Simulation summary

Calculations on SnP2Se6 [Fdd2, No. 43] with hybrid DFT (HSE06) yield a calculated energy gap of 1.75 eV.

With hybrid DFT (HSE06), we obtain for Ga2HgSe2 [P-6m2, No. 187] a calculated energy gap of 1.90 eV.

With hybrid DFT (HSE06), we obtain for CdKSb [P4/nmm, No. 129] a calculated energy gap of 0.34 eV.

Calculations on KCrTe2 [R-3m] with hybrid DFT (HSE06) yield a calculated energy gap of 0.70 eV.